Simulation summary

Formula  Symmetry  Case  Theory  Result
Al2 Ga1 In1 N4  R-3m  under uniaxial strain of -1% in the [0001] direction  PBEsol  lowest zone-center optical phonon frequency (negative if imaginary) 107.9 cm⁻¹; direction-averaged lattice contribution to the thermal conductivity at room temperature 10.70 W/m-K; lattice thermal conductivity perpendicular to the c axis at room temperature 11.79 W/m-K; c-axis phonon thermal conductivity κ_ph at room temperature 8.524 W/m-K; orientation-averaged phonon thermal conductivity at room temperature for isotopically pure material 10.73 W/m-K
HfTe2  P63mc  +2% biaxial strain in the (0001) plane  rVV10  lowest zone-center optical phonon frequency (negative if imaginary) 16.64 cm⁻¹
Mg1 Pb1 Se3 Zn1  P3m1  -  MACE-MPA-0 (machine-learned potential)  lowest zone-center optical phonon frequency (negative if imaginary) 18.10 cm⁻¹
Mg1 O3 V1  Cmcm  under uniaxial strain of -1% in the [001] direction  HSE06  lowest zone-center optical phonon frequency (negative if imaginary) 101.8 cm⁻¹